Calculated properties

Li2Sb2Se3S (P1) by WC (remark: doubtful: it includes the strain energy of another functional's geometry) => energy of mixing ΔE_mix (reference states: LiSbS2 and LiSbSe2, both in space group C2/c) 6.287 meV/atom
ordered Hf0.5Ti0.5O2 (P21/m), (0 1 0) slab, t_film = 5.5 Å by PBE => surface energy σ 0.91 J/m2
Nowotny–Juza lithium zinc arsenide by PBEsol+D3 => highest Gamma-point phonon wavenumber of the calculated cell 400.4 cm-1
KSn2AsBr2 (P-6m2), (11-20) surface, 8.3 Å film by r2SCAN => valence band maximum below the vacuum level 4.29 eV
3R-tantalum(IV) sulfide (R3m), free-standing 2D crystal, thickness of 3 layers by LDA => density of states within about 0.2 eV of the Fermi energy 0.740 states/eV per atom
ordered Zn0.5Cd0.5O, (110) surface slab, t_film ≈ 9 Å, surface ∥ parent {100}_cubic by PBEsol => work function 4.92 eV
NaSbSSe (R3m), (11-20) slab, t_film = 10.2 Å by PBE => CBM depth below vacuum 3.63 eV
ordered Hf0.5Ti0.5Si (Pmc21) by PBEsol => density of states within about 0.2 eV of the Fermi energy 0.270 states/eV per atom